Q: What does PBE0-D3(BJ)//ωB97X-D3(BJ) give for gaseous SiH2I2 (name: diiodosilane)?
A: The ionization energy without geometry relaxation is 9.33 eV.

Q: What does ωB97M-V//ωB97X-D3(BJ) give for gaseous InF2I (name: difluoroiodoindium) (remark: not checked against measurements)?
A: The ionization energy without geometry relaxation is 10.61 eV, the AIE is 10.10 eV and the adiabatic electron affinity is 2.41 eV.

Task: estimate the CCSD(T)//ωB97X-D3(BJ) result for gaseous LaH(vinyl)2 (name: hydridodivinyllanthanum) (remark: not checked against measurements).
Answer: ionization energy without geometry relaxation 8.34 eV, AIE (cation rearranges) 5.06 eV, vertical EA 0.47 eV, adiabatic electron affinity 0.60 eV and vertical photodetachment energy of the anion 0.68 eV

Q: What does r²SCAN-D4//ωB97X-D3(BJ) give for gaseous SnMe2(OH)2 (name: dihydroxodimethyltin) (remark: not checked against measurements)?
A: The ionization energy without geometry relaxation is 9.53 eV, the AIE is 9.18 eV, the adiabatic electron affinity is 0.17 eV and the vertical photodetachment energy of the anion is 1.57 eV.

Q: What does r²SCAN-D4//ωB97X-D3(BJ) give for gaseous Ti(OiPr) (name: isopropoxotitanium) (remark: not checked against measurements; a ground state's spin is unsure)?
A: The ionization energy without geometry relaxation is 6.14 eV, the AIE is 5.89 eV, the vertical EA is 0.54 eV and the adiabatic electron affinity is 0.57 eV.

Task: estimate the PBE0-D3(BJ)//ωB97X-D3(BJ) result for gaseous Ge(NCO)4 (name: tetrakis(isocyanato)germane) (remark: not checked against measurements).
Answer: ionization energy without geometry relaxation 10.91 eV, AIE 10.67 eV, adiabatic electron affinity 1.71 eV and vertical photodetachment energy of the anion 3.82 eV

Q: What does ωB97M-V//ωB97X-D3(BJ) give for gaseous MoO2 (name: molybdenum dioxide) (remark: not checked against measurements)?
A: The ionization energy without geometry relaxation is 8.78 eV, the vertical EA is 1.80 eV, the adiabatic electron affinity is 2.09 eV and the vertical photodetachment energy of the anion is 2.27 eV.

Task: estimate the PBE0-D3(BJ)//ωB97X-D3(BJ) result for gaseous N2H4 (name: hydrazine).
Answer: ionization energy without geometry relaxation 9.96 eV and AIE 7.72 eV

Task: estimate the PBE0-D3(BJ)//ωB97X-D3(BJ) result for gaseous AgCl(PMe3) (name: chloro(trimethylphosphine)silver) (remark: not checked against measurements).
Answer: ionization energy without geometry relaxation 8.86 eV and AIE 8.49 eV

Task: estimate the PBE0-D3(BJ)//ωB97X-D3(BJ) result for gaseous PdCp (name: (cyclopentadienyl)palladium) (remark: not checked against measurements; a structure keeps a stray imaginary mode).
Answer: ionization energy without geometry relaxation 6.85 eV, AIE 6.83 eV, vertical EA 0.80 eV and adiabatic electron affinity (rearranged anion) 1.29 eV

Task: estimate the PBE0-D3(BJ)//ωB97X-D3(BJ) result for gaseous MoF4(NH2) (name: amidotetrafluoromolybdenum) (remark: not checked against measurements).
Answer: ionization energy without geometry relaxation 9.78 eV, AIE 9.43 eV, vertical EA 1.80 eV, adiabatic electron affinity 2.40 eV and vertical photodetachment energy of the anion 3.01 eV

Q: What does CCSD(T)//ωB97X-D3(BJ) give for gaseous SnH2(py) (name: dihydrido(pyridine)tin) (remark: not checked against measurements)?
A: The ionization energy without geometry relaxation is 7.44 eV, the AIE is 6.89 eV, the vertical EA is 0.19 eV, the adiabatic electron affinity is 0.62 eV and the vertical photodetachment energy of the anion is 0.80 eV.

Q: What does ωB97M-V//ωB97X-D3(BJ) give for gaseous RuClBr3 (name: tribromochlororuthenium) (remark: not checked against measurements)?
A: The ionization energy without geometry relaxation is 9.41 eV, the AIE is 9.38 eV and the vertical EA is 3.16 eV.

Task: estimate the r²SCAN-D4//ωB97X-D3(BJ) result for gaseous Al(CH2SiMe3)Cl2 (name: dichloro(trimethylsilylmethyl)aluminium) (remark: this method's mean absolute error is over its lab check's limit).
Answer: ionization energy without geometry relaxation 9.46 eV

Q: What does ωB97M-V//ωB97X-D3(BJ) give for gaseous RuH2F (name: fluorodihydridoruthenium) (remark: not checked against measurements; a species has a lower, rearranged form)?
A: The ionization energy without geometry relaxation is 9.43 eV, the AIE (cation rearranges) is 8.35 eV, the vertical EA is 1.33 eV and the adiabatic electron affinity is 2.07 eV.

Task: estimate the ωB97M-V//ωB97X-D3(BJ) result for gaseous BMe2(CH2tBu) (name: dimethyl(neopentyl)borane).
Answer: ionization energy without geometry relaxation 10.04 eV and AIE 9.07 eV